tetragonal Sn₂Ru in I4/mcm, No. 140
functional: revTPSS
electronic DOS in a window of about ±0.2 eV centered on the Fermi energy: 0.637 states/eV per atom

hexagonal PdNbGe in P6̄m2, No. 187
functional: GGA-PBEsol
E_f: -0.46 eV atom⁻¹